- Sc3Nb2WC6 (C2/m): r²SCAN shear modulus 189 GPa, Young's modulus 451 GPa, Poisson ratio 0.20, density 6.92 g/cm³, hydrostatic bulk modulus 247 GPa, universal anisotropy index 0.04
- SrAg2Zn2 (I4/mmm): r²SCAN states at the Fermi level 0.45 per eV per atom
- CTa4Te8 (Pbam): r2SCAN+rVV10 states at Fermi level with spin-orbit coupling 0.32 per eV per atom
- thallium manganese oxide Tl2Mn3O8 (C2/m): r2SCAN+U states at the Fermi level 0.096 per eV per atom
- intermetallic Ba2Ca3Au4 (P21/c): r²SCAN field gradient Vzz (Ba) -4.43 ×10²¹ V/m², field gradient's asymmetry (Ba) 0.55, quadrupole coupling size (Ba) 25.3 MHz, highest NQR line (Ba) 13.2 MHz
- intermetallic Rh3Zn5 (I4/mmm): r²SCAN electrons per atom (filled shells, Rh 4d) 8.8, band centre from the Fermi level (filled shells, Rh 4d) -2.37 eV, electrons per atom (filled shells, Zn 3d) 10, band centre from the Fermi level (filled shells, Zn 3d) -7.44 eV
- potassium manganese vanadium oxide K2MnV4O12 (P21/c): HSE06 calculated least direct gap 2.58 eV
- AsGe3KP2 (Pmc21): r2SCAN+rVV10 calculated band gap 1.20 eV
- intermetallic Mg3Rh4Sn (P4/mmm): r²SCAN resistivity times mean free path along worst axis 14.1 ×10⁻¹⁶ Ω m²
- Na3Cr3USe8 (R-3m): r2SCAN shifted to the HSE06 gap refractive index at long wavelengths 2.75, electronic permittivity 7.55, refractive index at 589 nm 3.12, birefringence at long wavelengths 0.452, birefringence at 589 nm 0.768, onset of direct absorption at 1 per μm 1.55 eV
- B2CHoRh2 (I4/mmm): r²SCAN electrons per atom (filled shells, Ho 5d) 1.7, band centre from the Fermi level (filled shells, Ho 5d) -3.30 eV, electrons per atom (filled shells, Rh 4d) 8.2, band centre from the Fermi level (filled shells, Rh 4d) -2.73 eV, electrons per atom (filled shells, B 2p) 2.4, band centre from the Fermi level (filled shells, B 2p) -4.62 eV
- O12Si4Tl2U (C2/c): r²SCAN energy above hull 0.0 meV/atom, cohesive energy 6.04 eV/atom, density 5.19 g/cm³, formation energy with spin-orbit coupling -2.745 eV/atom
- C15H8BrCl2FO (Pc): r2SCAN+rVV10 electrons per atom (filled shells, C 2p) 2.7, band centre from the valence band top (filled shells, C 2p) -4.88 eV, electrons per atom (filled shells, H 1s) 0.7, band centre from the valence band top (filled shells, H 1s) -5.64 eV, electrons per atom (filled shells, O 2p) 4.5, band centre from the valence band top (filled shells, O 2p) -3.43 eV
- yttrium platinum phosphide YPt7P2 (I4/mmm): r²SCAN interband ε2 (3 eV) 17, interband ε2 (5 eV) 9.7
- C20H26CoF8N4O10 (P-1): r2SCAN+rVV10 gap slope with pressure -32.7 meV/GPa, calculated gap slope with log volume 0.52 eV, calculated least direct gap slope with log volume 0.57 eV, hydrostatic bulk modulus 15.8 GPa
- intermetallic Au13Zn3 (P4mm): r²SCAN mean Bader charge (Au) -0.16 e, mean Bader charge (Zn) 0.71 e
- alpha-IrV: r²SCAN nearest neighbours (V–V) 2.34 Å, nearest neighbours (V–Ir) 2.64 Å
- potassium iron palladium fluoride KFePdF6 (P312): r2SCAN+U other spins edge below the valence band top 0.31 eV, other spins edge above the conduction band bottom 0.27 eV
- actinium silver uranium sulfide Ac2AgUS6 (R3): r2SCAN+rVV10 volume 25.8 Å³/atom
- europium iron hydride Eu2FeH6 (Fm-3m): r²SCAN other spins edge below the valence band top 1.63 eV, other spins edge above the conduction band bottom 0.24 eV
- La4Pt3Si (Pmm2): r²SCAN elastic constant (C11) 121 GPa, elastic constant (C12) 74.5 GPa, elastic constant (C13) 63.9 GPa, elastic constant (C22) 108 GPa, elastic constant (C23) 72.0 GPa, elastic constant (C33) 96.8 GPa
- C5H5CuIN3O2 (P21/c): r2SCAN+rVV10 electrons per atom (filled shells, N 2p) 2.9, band centre from the valence band top (filled shells, N 2p) -7.39 eV, electrons per atom (filled shells, H 1s) 0.5, band centre from the valence band top (filled shells, H 1s) -8.14 eV, electrons per atom (filled shells, I 5p) 5.4, band centre from the valence band top (filled shells, I 5p) -3.22 eV
- MgHf2Au2 (P4/mbm): r²SCAN unscreened plasma energy of free electrons 3.51 eV, least unscreened plasma energy over polarisations 2.51 eV, lowest plasmon 14.06 eV, plasmonic quality −ε1/ε2 at 633 nm 0.17, sunlight absorbed by an opaque piece 41 %, daylight through a 10 nm film 25 %
- strontium indium silicide Sr5InSi2 (I4/mcm): r²SCAN volume 34.9 Å³/atom
- sodium mercury fluoride NaHg6F12 (R-3): r²SCAN field gradient Vzz (Na) 1.09 ×10²¹ V/m², field gradient's asymmetry (Na) 0.00, quadrupole coupling size (Na) 2.73 MHz, highest NQR line (Na) 1.37 MHz
- C10H10Cl10Cu3N2 (P-1): r2SCAN+rVV10 Curie Weiss temperature -5.0 K
- intermetallic Mn24Fe5 (Fmm2): r²SCAN states at the Fermi level 0.82 per eV per atom
- barium iridium germanide BaIr4Ge6 (I-42m): r²SCAN mean interband ε2 from 800 to 2500 nm 8.8
- Hf3CoRu2 (P4/mmm): r²SCAN sizes of spin moments (with spin-orbit coupling, Co) 1.49 μB, net spin moment (with spin-orbit coupling) 1.15 μB per formula unit
- silver rhodium sulfide AgRhS2 (P21/m): r²SCAN gap slope with pressure 4.6 meV/GPa, calculated gap slope with log volume -0.43 eV, calculated least direct gap slope with log volume 0.12 eV, hydrostatic bulk modulus 94.3 GPa
- Cs2GeO2S (C2/m): r2SCAN+rVV10 formation energy -1.68 eV/atom
- sodium neodymium gallium sulfide NaNdGa4S8 (Fddd): r2SCAN shifted to the HSE06 gap refractive index at 589 nm (along a) 2.48, refractive index at 589 nm (along b) 2.33, refractive index at 589 nm (along c) 2.38